formula, symmetry, case, method, result, expt.
LaZr4Se8, "R-3m, #166", -, DFT-r2SCAN, density ρ 5.34 g/cm³; E_compound − E_competing phases 12 meV/atom; crystal binding energy relative to isolated atoms 5.34 eV/atom; electronic density of states at the Fermi level N(EF) 0.35 per eV per atom, -
TaMoSe2S2, "P-6m2, #187", -, r2SCAN+D4, density ρ 6.75 g/cm³; E_compound − E_competing phases -2 meV/atom; electronic density of states at the Fermi level N(EF) 0.37 per eV per atom, -
SmAgSi, P-62m, -, DFT-r2SCAN, density ρ 7.58 g/cm³; E_compound − E_competing phases -19 meV/atom; electronic density of states at the Fermi level N(EF) 0.13 per eV per atom, -
Hg2BeTe3, "Imm2, #44", -, r2SCAN+rVV10, density ρ 7.32 g/cm³; crystal binding energy relative to isolated atoms 2.38 eV/atom, -
Mg27PoSe26, "Fm-3m, #225", -, DFT-r2SCAN, density ρ 4.31 g/cm³; E_compound − E_competing phases 24 meV/atom; crystal binding energy relative to isolated atoms 3.54 eV/atom, -
Nb6GeSb, "Pm-3, #200", -, DFT-r2SCAN, density ρ 8.79 g/cm³; E_compound − E_competing phases 40 meV/atom; crystal binding energy relative to isolated atoms 5.96 eV/atom; electronic density of states at the Fermi level N(EF) 1.23 per eV per atom, -
Ag2BeSiTe4, "I-42m, #121", -, DFT-r2SCAN, density ρ 5.61 g/cm³; crystal binding energy relative to isolated atoms 3.05 eV/atom, -
Cu8BeAl7O16, R-3m, -, B3LYP, density ρ 4.98 g/cm³; E_compound − E_competing phases 68 meV/atom, -
LaZnGa, "P63mc, #186", -, r2SCAN+rVV10, density ρ 6.65 g/cm³; E_compound − E_competing phases -15 meV/atom; crystal binding energy relative to isolated atoms 3.61 eV/atom; electronic density of states at the Fermi level N(EF) 0.08 per eV per atom, -
Al54AsN53, R3, -, DFT-r2SCAN, density ρ 3.31 g/cm³; E_compound − E_competing phases 33 meV/atom; crystal binding energy relative to isolated atoms 5.75 eV/atom, -
rhombohedral Al4C3, -, -, revTPSS, density ρ 2.97 g/cm³, density 2.95 g/cm³ (D71)
Ba3VAs3O, "Pnma, #62", -, r2SCAN+rVV10, density ρ 4.86 g/cm³; crystal binding energy relative to isolated atoms 4.60 eV/atom, -
Li2CdSnSe4, "I-42m, #121", -, r2SCAN+rVV10, density ρ 4.54 g/cm³; E_compound − E_competing phases -18 meV/atom; crystal binding energy relative to isolated atoms 3.27 eV/atom, Li2CdSnSe4 (orthorhombic): density 4.511 g/cm³ (calculated from X-ray cell)
La2SiO4Se, "Pbcm, #57", -, DFT-r2SCAN, density ρ 5.74 g/cm³; E_compound − E_competing phases -28 meV/atom; crystal binding energy relative to isolated atoms 6.64 eV/atom, "density 5.813 g/cm³ (orthorhombic, single crystal, 111 K, calculated from X-ray cell)"
PrCuAsO, "P4/nmm, #129", -, DFT-HSE06, density ρ 6.91 g/cm³; E_compound − E_competing phases 33 meV/atom, -
MoB3, "R-3m, #166", -, DFT-r2SCAN, density ρ 5.83 g/cm³; E_compound − E_competing phases 2 meV/atom; crystal binding energy relative to isolated atoms 6.39 eV/atom; electronic density of states at the Fermi level N(EF) 0.11 per eV per atom, -
CePdAs, "P63/mmc, #194", -, DFT-r2SCAN, density ρ 8.17 g/cm³; E_compound − E_competing phases -60 meV/atom; crystal binding energy relative to isolated atoms 4.97 eV/atom; electronic density of states at the Fermi level N(EF) 0.14 per eV per atom, -
Cu3InO6, "Cmmm, #65", -, r2SCAN+rVV10, density ρ 6.49 g/cm³; E_compound − E_competing phases 33 meV/atom; crystal binding energy relative to isolated atoms 4.16 eV/atom, -
Li4TaO5, "I4/m, #87", -, DFT-PBEsol, density ρ 5.38 g/cm³; E_compound − E_competing phases 106 meV/atom; electronic density of states at the Fermi level N(EF) 0.50 per eV per atom, -
Bi8In4Nb3TcO28, "P1, #1", -, DFT-r2SCAN, density ρ 7.76 g/cm³; E_compound − E_competing phases 20 meV/atom; crystal binding energy relative to isolated atoms 4.87 eV/atom, -
W3Fe2Si3, "P63/mcm, #193", -, DFT-r2SCAN, density ρ 11.98 g/cm³; E_compound − E_competing phases 39 meV/atom; crystal binding energy relative to isolated atoms 6.12 eV/atom; electronic density of states at the Fermi level N(EF) 0.46 per eV per atom, -
InSbSe, Pm, -, r2SCAN+rVV10, density ρ 5.23 g/cm³; E_compound − E_competing phases 29 meV/atom; crystal binding energy relative to isolated atoms 3.12 eV/atom, -
LiCd2GaTe4, I-4, -, r2SCAN+rVV10, density ρ 5.31 g/cm³; E_compound − E_competing phases 4 meV/atom; crystal binding energy relative to isolated atoms 2.78 eV/atom, -
PaMnSi2, Pnma, -, DFT-r2SCAN, density ρ 8.40 g/cm³; E_compound − E_competing phases -7 meV/atom; crystal binding energy relative to isolated atoms 5.25 eV/atom; electronic density of states at the Fermi level N(EF) 0.76 per eV per atom, -
PdGeTe, "Pca21, #29", -, DFT-r2SCAN, density ρ 8.02 g/cm³; E_compound − E_competing phases 25 meV/atom; crystal binding energy relative to isolated atoms 3.72 eV/atom; electronic density of states at the Fermi level N(EF) 0.14 per eV per atom, -
MnSn7O16, "Immm, #71", -, r2SCANh, density ρ 6.81 g/cm³; E_compound − E_competing phases 25 meV/atom, -
Cs2Cu2TiSe4, "P42/mcm, #132", -, r2SCAN+rVV10, density ρ 5.20 g/cm³; E_compound − E_competing phases -61 meV/atom; crystal binding energy relative to isolated atoms 3.98 eV/atom, -
sulvanite Cu3NbS4, "P-43m, #215", -, r2SCAN+rVV10, density ρ 4.26 g/cm³; E_compound − E_competing phases -28 meV/atom; crystal binding energy relative to isolated atoms 4.61 eV/atom, -
Bi7Zn16AlV8O48, "P1, #1", -, DFT-r2SCAN, density ρ 5.95 g/cm³; E_compound − E_competing phases 25 meV/atom; crystal binding energy relative to isolated atoms 4.67 eV/atom, -
CaPd2Ga, "P63/mmc, #194", spin-restricted, DFT-r2SCAN, density ρ 6.95 g/cm³; crystal binding energy relative to isolated atoms 4.04 eV/atom; electronic density of states at the Fermi level N(EF) 0.391 per eV per atom, -
Sr4CoO6, "R-3c, #167", -, DFT-r2SCAN, density ρ 5.40 g/cm³; crystal binding energy relative to isolated atoms 5.13 eV/atom, -
CePt2B, "P6222, #180", -, DFT-r2SCAN, density ρ 12.99 g/cm³; E_compound − E_competing phases -10 meV/atom; crystal binding energy relative to isolated atoms 6.37 eV/atom; electronic density of states at the Fermi level N(EF) 0.36 per eV per atom, -